InNi2Sr (R-3m) was studied in r2SCAN, where its ρλ figure of merit along the worst transport axis equals 39.2 ×10⁻¹⁶ Ω m². Within r2SCAN, Y3Pd2Ge4 (C2/m) is found to have an average Bader volume per Y atom of 15.8 Å3, an average Bader volume per Pd atom of 20.7 Å3 and an average Bader volume per Ge atom of 22.9 Å3. Within r2SCAN, SnIrY (Pnma) is found to have an ε″ (interband, 3 eV) of 13 and an ε″ (interband, 5 eV) of 9.3. Within r2SCAN, CaMg2Ga2 (C2/m) is found to have a Drude plasma energy ħΩ_p of 4.72 eV, a Fermi-surface rms average of vF of 7.11 ×10⁵ m/s, a ρ0λ product of 16.3 ×10⁻¹⁶ Ω m², a lowest free-carrier plasma energy of 4.61 eV, an ωp,max of 4.89 eV and a ρ0λ along the best axis of 14.6 ×10⁻¹⁶ Ω m². AgCs4Br2Cl (P2/m) was studied in r²SCAN+rVV10, where its electron DOS effective mass equals 1.1 m_0, its Nc at 300 K equals 2.7e+19 per cm³, its spacing of the two lowest CBs equals 0.38 eV, its effective mass (holes) equals 3.2 m_0, its hole DOS mass mdh equals 4.5 m_0 and its hole effective density of states (Nv) at 300 K equals 2.4e+20 per cm³. Within r²SCAN+rVV10, Ba3P2S8 (P2_1/c) is found to have a stiffness coefficient c11 of 74.0 GPa, a stiffness coefficient c12 of 17.3 GPa, a stiffness coefficient c13 of 17.7 GPa, a stiffness coefficient c22 of 74.7 GPa, a stiffness coefficient c23 of 22.3 GPa and a stiffness coefficient c33 of 64.3 GPa. Ca2MgIn6 (P-3m1) was studied in r2SCAN, where its nearest-neighbour bond length d(Mg–In) equals 2.92 Å and its nearest-neighbour bond length d(Ca–In) equals 3.47 Å. Within r2SCAN, CrNi6Al (P4/mmm) is found to have an ε″ (interband, 0.5 eV) of 49, an ε″ (interband, 0.75 eV) of 53, an ε″ (interband, 1 eV) of 58, an ε″ (interband, 1.25 eV) of 56, an ε″ (interband, 1.5 eV) of 46 and an ε″ (interband, 2 eV) of 33.